[r2SCAN+rVV10 with HSE06 band edges] δ-GeS2, substitutional aluminum on the germanium site (Al_Ge) (remark: further charges may be stable): transition level above valence band (0/-1) = 1.01 eV, transition level below conduction band (0/-1) = 2.34 eV